Formula; Case; Functional; Remark; Alloy formation energy referenced to the corresponding WSTe and MoSTe sheets [meV per atom]
MoW2S3Te3; sheet; PBE; doubtful: the cell and its end members may not have kept one structure; -2.874